First-principles data

bare (110)-oriented rutile SnO2 surface, etch step *OH + *OH → *O + H2O(g) (H2O forming from OH and a neighbouring OH; once the site has reacted with 2 HF), simulation box with 1.29 nm² in-plane area; r2SCAN+rVV10 (remark: not checked against measurements; a better way to the gas may need less; sensitive to the slab's thickness); desorption energy of the gas-phase product: 2.23 eV
(110) surface of germanium with every outermost atom terminated by a single hydrogen atom, etch step (*Ge)(*GeH)GeF2 + HF(g) + H2O(g) → (*GeH)GeF3 + *GeH + H2O(g) (HF breaking the Ge-Ge back bond, with H2O as the proton's relay; once the site has reacted with 1 HF), simulation box with 1.36 nm² in-plane area; r2SCAN+rVV10 (remark: not checked against measurements; a better way to the gas may need less; other bonds change too); desorption energy of the gas-phase product: 0.35 eV
fluorinated monoclinic HfO2(-111), with 18.3 F per nm², ligand transfer F* + CH3COOH → CH3COO* + HF, which hands CH3COO to a top Hf atom (originally bonded to 5 F and 3 O), 1.31 nm² cell; HSE06-D3(BJ)//r2SCAN+rVV10 (remark: not checked against measurements; includes a rearrangement after desorption; other bonds change too; the ligand ends on another atom; the starting site has a lower form; the surface is metastable, as it has a lower form); desorption energy (E_des) of the gas-phase product: -0.21 eV
Si0.5Ge0.5(100)-(2×1) slab with every dimer atom bonded to a single Cl, etch step (*Si)GeCl3 + Cl(g) → *Si• + GeCl4(g) (Cl• breaking the last Ge-Si back bond, from the Ge side; once the site has reacted with 2 Cl2), Ge site, starting bonds (Å): Cl 2.17, Cl 2.18, Cl 2.19, Si 2.53, cell 1.22 nm²; HSE06-D3(BJ)//r2SCAN+rVV10 with a ωB97M-V cluster correction (remark: not checked against measurements; includes the strain of a crowded layer; one random arrangement of the alloy); desorption energy (E_des) of the gas-phase product: 0.41 eV
AlN(10-10), with one NH2 on each top Al and one H on each top N, reaction N-H* + N-Ta(NH2)4* → (N)2Ta(NH2)3* + NH3 (condensation; following N-H* + TaCl5 → N-TaCl4* + HCl and then N-TaCl4* + NH3 → N-TaCl3(NH2)* + HCl and then N-TaCl3(NH2)* + NH3 → N-TaCl2(NH2)2* + HCl and then N-TaCl2(NH2)2* + NH3 → N-TaCl(NH2)3* + HCl and then N-TaCl(NH2)3* + NH3 → N-Ta(NH2)4* + HCl; the grafted Ta is bonded to one N of the surface), 0.93 nm² cell; ωB97M-V//r2SCAN+rVV10 (remark: not checked against measurements; a surface group had already gained or lost an atom, unlike in the equation; the starting fragment isn't quite the equation's); E_des of the gaseous product: 1.07 eV
amorphous SiO2 with 4.1 OH per nm², etch step (*O)SiF3 + CHF3(g) → *OCHF2 + SiF4(g) (CHF3 breaking the last Si-O back bond; once the site has reacted with 2 HF), at the Si that starts bonded to F at 1.56, F at 1.57, F at 1.57 and O at 1.60 Å, whose 1.60 Å bond breaks, 1.45 nm² cell; HSE06-D3(BJ)//r2SCAN+rVV10 (remark: not checked against measurements; a better way to the gas may need less; one patch of a glass that a learned potential made; one site of one small amorphous model; the surface is metastable, as it has a lower form); desorption energy of the gas-phase product: 0.28 eV
amorphous Al2O3 with an areal fluorine density of 7.2 atoms/nm², etch step *AlF + *O + HF(g) + HF(g) → *AlF-F + *O-H + HF(g) (HF splitting its H-F bond over AlF and O, with a second HF as the proton's relay), one Al at the site, coordinated before reaction to one F (1.78 Å) and four O (1.80, 1.88, 1.88, 1.88 Å), cell area 1.11 nm²; HSE06-D3(BJ)//r2SCAN+rVV10 (remark: not checked against measurements; a better way to the gas may need less; one patch of a glass that a learned potential made; one site of one small amorphous model; the surface is metastable, as it has a lower form); desorption energy of the gas-phase product: 0.82 eV
amorphous Si3N4 with 4.3 NH2 and 4.3 NH per nm², etch step (*N)2(*NH)Si(NH2) + HF(g) + H2O(g) → (*N)(*NH)SiF(NH2) + *NH + H2O(g) (HF breaking the Si-N back bond (to *N), with H2O as the proton's relay), at the Si that starts bonded to N at 1.71, N at 1.71, N at 1.81 and N at 1.85 Å, whose 1.81 Å bond breaks, 1.16 nm² cell; HSE06-D3(BJ)//r2SCAN+rVV10 (remark: not checked against measurements; a better way to the gas may need less; its edge-sharing tetrahedra may be unusually reactive; one patch of a glass that a learned potential made; one site of one small amorphous model; the surface is metastable, as it has a lower form); desorption energy of the gas-phase product: 0.52 eV
hydroxylated anatase TiO2(001), with 4.7 terminal OH per nm², etch step *Ti + *OH + HCl(g) → *Ti-Cl + H2O(g) (HCl turning OH into H2O), 1.28 nm² cell; ωB97M-V//r2SCAN+rVV10 (remark: not checked against measurements; a better way to the gas may need less); desorption energy (E_des) of the gas-phase product: 1.63 eV
(100) LiF, ligand transfer F* + Htfac → tfac* + HF (tfac = trifluoroacetylacetonate), which hands tfac to a top Li atom (originally bonded to 5 F), periodic surface cell, 1.18 nm² in area; r2SCAN+rVV10 (remark: not checked against measurements; includes a rearrangement after desorption; the ligand ends on another atom); desorption energy (E_des) of the gas-phase product: -0.16 eV